DFT results

orthorhombic Be5 N6 Si2 (Pmma), temperature: 300; HSE06; phonon thermal conductivity in the direction of highest conductivity at 300 K from HSE06 Boltzmann transport calculations 126.74 W/(m·K); average isotopically pure lattice thermal conductivity at 300 K (BTE, HSE06) 88.59 W/(m·K); relative contribution of four-phonon processes to the scattering of heat-carrying modes at 300 K, from the Boltzmann transport equation with HSE06 2.3 %; mean free path above which phonons carry half of the heat at 300 K (Boltzmann transport, HSE06) 88.7 nm; aa component of the lattice thermal conductivity tensor at 300 K (phonon Boltzmann equation, DFT-HSE06) 62.32 W/(m·K); bb component of the lattice thermal conductivity tensor at 300 K (BTE with HSE06 force constants) 126.74 W/(m·K)
MgMn4Be10As10 (C2/m), temperature: 300; HSE06 (remark: without scattering by spins); phonon thermal conductivity in the direction of highest conductivity at 300 K from HSE06 Boltzmann transport calculations 3.68 W/(m·K); average isotopically pure lattice thermal conductivity at 300 K (BTE, HSE06) 3.35 W/(m·K); aa component of the lattice thermal conductivity tensor at 300 K (phonon Boltzmann equation, DFT-HSE06) 3.68 W/(m·K); bb component of the lattice thermal conductivity tensor at 300 K (BTE with HSE06 force constants) 3.50 W/(m·K); κL along c at 300 K (HSE06, phonon BTE) 2.86 W/(m·K)
rhombohedral Cs6 Ge6 Tl6 Zn1 (R-3), temperature: 300; HSE06; phonon thermal conductivity in the direction of highest conductivity at 300 K from HSE06 Boltzmann transport calculations 0.25 W/(m·K); average isotopically pure lattice thermal conductivity at 300 K (BTE, HSE06) 0.24 W/(m·K); relative contribution of four-phonon processes to the scattering of heat-carrying modes at 300 K, from the Boltzmann transport equation with HSE06 12.1 %; mean free path above which phonons carry half of the heat at 300 K (Boltzmann transport, HSE06) 21.0 nm; aa component of the lattice thermal conductivity tensor at 300 K (phonon Boltzmann equation, DFT-HSE06) 0.25 W/(m·K); bb component of the lattice thermal conductivity tensor at 300 K (BTE with HSE06 force constants) 0.25 W/(m·K)
chalcopyrite ZnSnN2 (I-42d), temperature: 300; HSE06; phonon thermal conductivity in the direction of highest conductivity at 300 K from HSE06 Boltzmann transport calculations 52.52 W/(m·K); average isotopically pure lattice thermal conductivity at 300 K (BTE, HSE06) 54.88 W/(m·K); relative contribution of four-phonon processes to the scattering of heat-carrying modes at 300 K, from the Boltzmann transport equation with HSE06 4.8 %; mean free path above which phonons carry half of the heat at 300 K (Boltzmann transport, HSE06) 176.5 nm; aa component of the lattice thermal conductivity tensor at 300 K (phonon Boltzmann equation, DFT-HSE06) 44.57 W/(m·K); bb component of the lattice thermal conductivity tensor at 300 K (BTE with HSE06 force constants) 44.57 W/(m·K)
stannite Cu2ZnGeS4, temperature: 300; HSE06; phonon thermal conductivity in the direction of highest conductivity at 300 K from HSE06 Boltzmann transport calculations 8.42 W/(m·K); average isotopically pure lattice thermal conductivity at 300 K (BTE, HSE06) 8.17 W/(m·K); relative contribution of four-phonon processes to the scattering of heat-carrying modes at 300 K, from the Boltzmann transport equation with HSE06 14.0 %; mean free path above which phonons carry half of the heat at 300 K (Boltzmann transport, HSE06) 154.1 nm; aa component of the lattice thermal conductivity tensor at 300 K (phonon Boltzmann equation, DFT-HSE06) 8.42 W/(m·K); bb component of the lattice thermal conductivity tensor at 300 K (BTE with HSE06 force constants) 8.42 W/(m·K)
ZnGaAlO4 (Imma); HSE06; phonon thermal conductivity in the direction of highest conductivity at 300 K from HSE06 Boltzmann transport calculations 24.40 W/(m·K)
SrCrF5 (C2/c), temperature: 300; HSE06 (remark: without scattering by spins); phonon thermal conductivity in the direction of highest conductivity at 300 K from HSE06 Boltzmann transport calculations 3.25 W/(m·K); average isotopically pure lattice thermal conductivity at 300 K (BTE, HSE06) 2.73 W/(m·K); aa component of the lattice thermal conductivity tensor at 300 K (phonon Boltzmann equation, DFT-HSE06) 3.25 W/(m·K); bb component of the lattice thermal conductivity tensor at 300 K (BTE with HSE06 force constants) 1.90 W/(m·K); κL along c at 300 K (HSE06, phonon BTE) 3.07 W/(m·K)
rhombohedral Al10 O16 Zn1 (R3m); HSE06; phonon thermal conductivity in the direction of highest conductivity at 300 K from HSE06 Boltzmann transport calculations 21.64 W/(m·K)
orthorhombic Mg2 O4 Sn1 (Pbam), temperature: 300; HSE06; phonon thermal conductivity in the direction of highest conductivity at 300 K from HSE06 Boltzmann transport calculations 12.08 W/(m·K); average isotopically pure lattice thermal conductivity at 300 K (BTE, HSE06) 9.78 W/(m·K); relative contribution of four-phonon processes to the scattering of heat-carrying modes at 300 K, from the Boltzmann transport equation with HSE06 7.8 %; mean free path above which phonons carry half of the heat at 300 K (Boltzmann transport, HSE06) 22.1 nm; aa component of the lattice thermal conductivity tensor at 300 K (phonon Boltzmann equation, DFT-HSE06) 8.46 W/(m·K); bb component of the lattice thermal conductivity tensor at 300 K (BTE with HSE06 force constants) 8.28 W/(m·K)
orthorhombic Al2 O5 Si1 (Pnnm), temperature: 300; HSE06; phonon thermal conductivity in the direction of highest conductivity at 300 K from HSE06 Boltzmann transport calculations 12.90 W/(m·K); average isotopically pure lattice thermal conductivity at 300 K (BTE, HSE06) 10.08 W/(m·K); relative contribution of four-phonon processes to the scattering of heat-carrying modes at 300 K, from the Boltzmann transport equation with HSE06 6.9 %; mean free path above which phonons carry half of the heat at 300 K (Boltzmann transport, HSE06) 51.9 nm; aa component of the lattice thermal conductivity tensor at 300 K (phonon Boltzmann equation, DFT-HSE06) 6.69 W/(m·K); bb component of the lattice thermal conductivity tensor at 300 K (BTE with HSE06 force constants) 10.49 W/(m·K) [lab value: thermal conductivity = 7.57 W/(m K) (andalusite, polycrystal, 298 K)]
Al3Ge2As3 (R3m), temperature: 300; HSE06; phonon thermal conductivity in the direction of highest conductivity at 300 K from HSE06 Boltzmann transport calculations 56.45 W/(m·K); average isotopically pure lattice thermal conductivity at 300 K (BTE, HSE06) 52.88 W/(m·K); four-phonon contribution to the total scattering rate of heat-carrying phonons at 300 K (HSE06) 12 %; mean free path above which phonons carry half of the heat at 300 K (Boltzmann transport, HSE06) 271.0 nm; aa component of the lattice thermal conductivity tensor at 300 K (phonon Boltzmann equation, DFT-HSE06) 56.45 W/(m·K); bb component of the lattice thermal conductivity tensor at 300 K (BTE with HSE06 force constants) 56.45 W/(m·K)
monoclinic Be1 Ga4 S7 (C2), temperature: 300; HSE06; phonon thermal conductivity in the direction of highest conductivity at 300 K from HSE06 Boltzmann transport calculations 12.82 W/(m·K); average isotopically pure lattice thermal conductivity at 300 K (BTE, HSE06) 11.94 W/(m·K); relative contribution of four-phonon processes to the scattering of heat-carrying modes at 300 K, from the Boltzmann transport equation with HSE06 5.7 %; mean free path above which phonons carry half of the heat at 300 K (Boltzmann transport, HSE06) 155.2 nm; aa component of the lattice thermal conductivity tensor at 300 K (phonon Boltzmann equation, DFT-HSE06) 12.10 W/(m·K); bb component of the lattice thermal conductivity tensor at 300 K (BTE with HSE06 force constants) 10.54 W/(m·K)
orthorhombic Mg2 O1 S1 (Pmmn); HSE06; phonon thermal conductivity in the direction of highest conductivity at 300 K from HSE06 Boltzmann transport calculations 11.13 W/(m·K)
ScAlO3 perovskite, temperature: 300, grain: 20; HSE06; phonon thermal conductivity in the direction of highest conductivity at 300 K from HSE06 Boltzmann transport calculations 11.76 W/(m·K); average isotopically pure lattice thermal conductivity at 300 K (BTE, HSE06) 10.93 W/(m·K); relative contribution of four-phonon processes to the scattering of heat-carrying modes at 300 K, from the Boltzmann transport equation with HSE06 7.7 %; mean free path above which phonons carry half of the heat at 300 K (Boltzmann transport, HSE06) 38.4 nm; aa component of the lattice thermal conductivity tensor at 300 K (phonon Boltzmann equation, DFT-HSE06) 10.79 W/(m·K); bb component of the lattice thermal conductivity tensor at 300 K (BTE with HSE06 force constants) 10.14 W/(m·K)
Mg3CdSe4 (P-43m), temperature: 300; HSE06; phonon thermal conductivity in the direction of highest conductivity at 300 K from HSE06 Boltzmann transport calculations 9.60 W/(m·K); average isotopically pure lattice thermal conductivity at 300 K (BTE, HSE06) 10.05 W/(m·K); relative contribution of four-phonon processes to the scattering of heat-carrying modes at 300 K, from the Boltzmann transport equation with HSE06 15.3 %; mean free path above which phonons carry half of the heat at 300 K (Boltzmann transport, HSE06) 112.2 nm; aa component of the lattice thermal conductivity tensor at 300 K (phonon Boltzmann equation, DFT-HSE06) 9.60 W/(m·K); bb component of the lattice thermal conductivity tensor at 300 K (BTE with HSE06 force constants) 9.60 W/(m·K)
dolomite-type BaSn(BO3)2; HSE06; phonon thermal conductivity in the direction of highest conductivity at 300 K from HSE06 Boltzmann transport calculations 5.53 W/(m·K)
LaScP2O2N4 (C2/c), temperature: 300; HSE06; phonon thermal conductivity in the direction of highest conductivity at 300 K from HSE06 Boltzmann transport calculations 12.93 W/(m·K); average isotopically pure lattice thermal conductivity at 300 K (BTE, HSE06) 9.52 W/(m·K); relative contribution of four-phonon processes to the scattering of heat-carrying modes at 300 K, from the Boltzmann transport equation with HSE06 3.9 %; mean free path above which phonons carry half of the heat at 300 K (Boltzmann transport, HSE06) 77.5 nm; aa component of the lattice thermal conductivity tensor at 300 K (phonon Boltzmann equation, DFT-HSE06) 9.70 W/(m·K); bb component of the lattice thermal conductivity tensor at 300 K (BTE with HSE06 force constants) 5.90 W/(m·K)
orthorhombic Ge1 Mn1 O4 (Cmmm), temperature: 300; HSE06 (remark: without scattering by spins); phonon thermal conductivity in the direction of highest conductivity at 300 K from HSE06 Boltzmann transport calculations 68.35 W/(m·K); average isotopically pure lattice thermal conductivity at 300 K (BTE, HSE06) 49.05 W/(m·K); aa component of the lattice thermal conductivity tensor at 300 K (phonon Boltzmann equation, DFT-HSE06) 41.03 W/(m·K); bb component of the lattice thermal conductivity tensor at 300 K (BTE with HSE06 force constants) 32.84 W/(m·K); κL along c at 300 K (HSE06, phonon BTE) 68.35 W/(m·K)
triclinic Al1 Be2 O6 V1 (P-1), temperature: 300, grain: 20; HSE06; phonon thermal conductivity in the direction of highest conductivity at 300 K from HSE06 Boltzmann transport calculations 17.45 W/(m·K); average isotopically pure lattice thermal conductivity at 300 K (BTE, HSE06) 14.10 W/(m·K); relative contribution of four-phonon processes to the scattering of heat-carrying modes at 300 K, from the Boltzmann transport equation with HSE06 3.1 %; mean free path above which phonons carry half of the heat at 300 K (Boltzmann transport, HSE06) 53.0 nm; aa component of the lattice thermal conductivity tensor at 300 K (phonon Boltzmann equation, DFT-HSE06) 14.18 W/(m·K); bb component of the lattice thermal conductivity tensor at 300 K (BTE with HSE06 force constants) 17.44 W/(m·K)
Sb2TeO8 (P21/c), temperature: 300; HSE06; phonon thermal conductivity in the direction of highest conductivity at 300 K from HSE06 Boltzmann transport calculations 24.59 W/(m·K); average isotopically pure lattice thermal conductivity at 300 K (BTE, HSE06) 19.00 W/(m·K); relative contribution of four-phonon processes to the scattering of heat-carrying modes at 300 K, from the Boltzmann transport equation with HSE06 2.6 %; mean free path above which phonons carry half of the heat at 300 K (Boltzmann transport, HSE06) 64.7 nm; aa component of the lattice thermal conductivity tensor at 300 K (phonon Boltzmann equation, DFT-HSE06) 13.62 W/(m·K); bb component of the lattice thermal conductivity tensor at 300 K (BTE with HSE06 force constants) 18.33 W/(m·K)
tetragonal Ba1 Mg1 Rb1 Sb1 Sr3 Te4 (P4/nmm), temperature: 300; HSE06; phonon thermal conductivity in the direction of highest conductivity at 300 K from HSE06 Boltzmann transport calculations 3.80 W/(m·K); average isotopically pure lattice thermal conductivity at 300 K (BTE, HSE06) 2.93 W/(m·K); relative contribution of four-phonon processes to the scattering of heat-carrying modes at 300 K, from the Boltzmann transport equation with HSE06 12.9 %; mean free path above which phonons carry half of the heat at 300 K (Boltzmann transport, HSE06) 21.3 nm; aa component of the lattice thermal conductivity tensor at 300 K (phonon Boltzmann equation, DFT-HSE06) 3.80 W/(m·K); bb component of the lattice thermal conductivity tensor at 300 K (BTE with HSE06 force constants) 3.80 W/(m·K)
stannite Cu2HgGeS4 (I-42m); HSE06; phonon thermal conductivity in the direction of highest conductivity at 300 K from HSE06 Boltzmann transport calculations 2.37 W/(m·K)
tetragonal Cu2 Li4 Nb1 S8 V1 (P-4m2), temperature: 300; HSE06; phonon thermal conductivity in the direction of highest conductivity at 300 K from HSE06 Boltzmann transport calculations 7.08 W/(m·K); average isotopically pure lattice thermal conductivity at 300 K (BTE, HSE06) 3.98 W/(m·K); relative contribution of four-phonon processes to the scattering of heat-carrying modes at 300 K, from the Boltzmann transport equation with HSE06 17.7 %; mean free path above which phonons carry half of the heat at 300 K (Boltzmann transport, HSE06) 39.1 nm; aa component of the lattice thermal conductivity tensor at 300 K (phonon Boltzmann equation, DFT-HSE06) 2.37 W/(m·K); bb component of the lattice thermal conductivity tensor at 300 K (BTE with HSE06 force constants) 2.37 W/(m·K)
Cu2Zn3O5 (I-4m2), temperature: 300; HSE06 (remark: without scattering by spins); phonon thermal conductivity in the direction of highest conductivity at 300 K from HSE06 Boltzmann transport calculations 33.55 W/(m·K); average isotopically pure lattice thermal conductivity at 300 K (BTE, HSE06) 28.26 W/(m·K); aa component of the lattice thermal conductivity tensor at 300 K (phonon Boltzmann equation, DFT-HSE06) 33.55 W/(m·K); bb component of the lattice thermal conductivity tensor at 300 K (BTE with HSE06 force constants) 33.55 W/(m·K); κL along c at 300 K (HSE06, phonon BTE) 12.70 W/(m·K)
rhombohedral Ge1 Mo1 N4 (R3m), temperature: 300, grain: 20; HSE06; phonon thermal conductivity in the direction of highest conductivity at 300 K from HSE06 Boltzmann transport calculations 114.79 W/(m·K); average isotopically pure lattice thermal conductivity at 300 K (BTE, HSE06) 122.41 W/(m·K); relative contribution of four-phonon processes to the scattering of heat-carrying modes at 300 K, from the Boltzmann transport equation with HSE06 1.3 %; mean free path above which phonons carry half of the heat at 300 K (Boltzmann transport, HSE06) 288.8 nm; aa component of the lattice thermal conductivity tensor at 300 K (phonon Boltzmann equation, DFT-HSE06) 93.47 W/(m·K); bb component of the lattice thermal conductivity tensor at 300 K (BTE with HSE06 force constants) 93.47 W/(m·K)
zinc-blende CdTe (F-43m), temperature: 300; HSE06; phonon thermal conductivity in the direction of highest conductivity at 300 K from HSE06 Boltzmann transport calculations 6.83 W/(m·K); average isotopically pure lattice thermal conductivity at 300 K (BTE, HSE06) 6.96 W/(m·K); relative contribution of four-phonon processes to the scattering of heat-carrying modes at 300 K, from the Boltzmann transport equation with HSE06 23.6 %; mean free path above which phonons carry half of the heat at 300 K (Boltzmann transport, HSE06) 183.5 nm; aa component of the lattice thermal conductivity tensor at 300 K (phonon Boltzmann equation, DFT-HSE06) 6.83 W/(m·K); bb component of the lattice thermal conductivity tensor at 300 K (BTE with HSE06 force constants) 6.83 W/(m·K) [lab value: thermal conductivity = 6.28 W/(m K)]
tetragonal O6 Pt2 Ti1 (P4_2/mnm), temperature: 300; HSE06; phonon thermal conductivity in the direction of highest conductivity at 300 K from HSE06 Boltzmann transport calculations 40.56 W/(m·K); average isotopically pure lattice thermal conductivity at 300 K (BTE, HSE06) 34.28 W/(m·K); relative contribution of four-phonon processes to the scattering of heat-carrying modes at 300 K, from the Boltzmann transport equation with HSE06 2.6 %; mean free path above which phonons carry half of the heat at 300 K (Boltzmann transport, HSE06) 105.3 nm; aa component of the lattice thermal conductivity tensor at 300 K (phonon Boltzmann equation, DFT-HSE06) 30.49 W/(m·K); bb component of the lattice thermal conductivity tensor at 300 K (BTE with HSE06 force constants) 30.49 W/(m·K)
ZnGaON (R3m), temperature: 300, grain: 20; HSE06; phonon thermal conductivity in the direction of highest conductivity at 300 K from HSE06 Boltzmann transport calculations 61.83 W/(m·K); average isotopically pure lattice thermal conductivity at 300 K (BTE, HSE06) 64.87 W/(m·K); relative contribution of four-phonon processes to the scattering of heat-carrying modes at 300 K, from the Boltzmann transport equation with HSE06 5.3 %; mean free path above which phonons carry half of the heat at 300 K (Boltzmann transport, HSE06) 194.7 nm; aa component of the lattice thermal conductivity tensor at 300 K (phonon Boltzmann equation, DFT-HSE06) 61.83 W/(m·K); bb component of the lattice thermal conductivity tensor at 300 K (BTE with HSE06 force constants) 61.83 W/(m·K)
tetragonal Al2 O6 W1 (P4_2/mnm), temperature: 300; HSE06; phonon thermal conductivity in the direction of highest conductivity at 300 K from HSE06 Boltzmann transport calculations 13.61 W/(m·K); average isotopically pure lattice thermal conductivity at 300 K (BTE, HSE06) 13.02 W/(m·K); relative contribution of four-phonon processes to the scattering of heat-carrying modes at 300 K, from the Boltzmann transport equation with HSE06 4.0 %; mean free path above which phonons carry half of the heat at 300 K (Boltzmann transport, HSE06) 50.4 nm; aa component of the lattice thermal conductivity tensor at 300 K (phonon Boltzmann equation, DFT-HSE06) 13.61 W/(m·K); bb component of the lattice thermal conductivity tensor at 300 K (BTE with HSE06 force constants) 13.61 W/(m·K)
Sc2RuGe (F-43m), temperature: 300; HSE06; phonon thermal conductivity in the direction of highest conductivity at 300 K from HSE06 Boltzmann transport calculations 1.75 W/(m·K); average isotopically pure lattice thermal conductivity at 300 K (BTE, HSE06) 1.76 W/(m·K); relative contribution of four-phonon processes to the scattering of heat-carrying modes at 300 K, from the Boltzmann transport equation with HSE06 7.3 %; mean free path above which phonons carry half of the heat at 300 K (Boltzmann transport, HSE06) 1.7 nm; aa component of the lattice thermal conductivity tensor at 300 K (phonon Boltzmann equation, DFT-HSE06) 1.75 W/(m·K); bb component of the lattice thermal conductivity tensor at 300 K (BTE with HSE06 force constants) 1.75 W/(m·K)
monoclinic O2 Te1 Y2 (C2/c), temperature: 300; HSE06; phonon thermal conductivity in the direction of highest conductivity at 300 K from HSE06 Boltzmann transport calculations 6.81 W/(m·K); average isotopically pure lattice thermal conductivity at 300 K (BTE, HSE06) 5.18 W/(m·K); relative contribution of four-phonon processes to the scattering of heat-carrying modes at 300 K, from the Boltzmann transport equation with HSE06 7.7 %; mean free path above which phonons carry half of the heat at 300 K (Boltzmann transport, HSE06) 8.8 nm; aa component of the lattice thermal conductivity tensor at 300 K (phonon Boltzmann equation, DFT-HSE06) 2.82 W/(m·K); bb component of the lattice thermal conductivity tensor at 300 K (BTE with HSE06 force constants) 6.81 W/(m·K)
rhombohedral B1 Co1 O3 (R-3c), temperature: 300; HSE06; phonon thermal conductivity in the direction of highest conductivity at 300 K from HSE06 Boltzmann transport calculations 73.51 W/(m·K); average isotopically pure lattice thermal conductivity at 300 K (BTE, HSE06) 71.73 W/(m·K); relative contribution of four-phonon processes to the scattering of heat-carrying modes at 300 K, from the Boltzmann transport equation with HSE06 2.0 %; mean free path above which phonons carry half of the heat at 300 K (Boltzmann transport, HSE06) 130.8 nm; aa component of the lattice thermal conductivity tensor at 300 K (phonon Boltzmann equation, DFT-HSE06) 73.51 W/(m·K); bb component of the lattice thermal conductivity tensor at 300 K (BTE with HSE06 force constants) 73.51 W/(m·K)